compound  symmetry  system  theory  remark  electron effective mass m* [m_e]
Al3 As1 Ga3 P5  P1, No. 1  at 1 GPa  LDA  -  0.41
Mg3CdO4 (magnesium cadmium oxide)  Pm-3m, No. 221  -  BLYP  -  0.24
SnGeS3Se  P1  +3% biaxial strain in the (001) plane, other dimensions held  optB86b-vdW  -  0.39
Ge1 O6 Si2  C2, No. 5  +1.5% biaxial strain in the (001) plane  revPBE+D3(BJ)  -  0.57
Rb2CuBiCl6  P-3m1  -  PBE  -  0.64
Hf1 P2 S6  Fdd2, No. 43  +1% biaxial strain in the (001) plane  PBEsol  doubtful  1.63
O4 Si1 Sn1  I-4, No. 82  -  r²SCAN  -  0.58
HZO (HfZrO4)  Pc, No. 7  at 1.5 GPa  PBE  -  1.55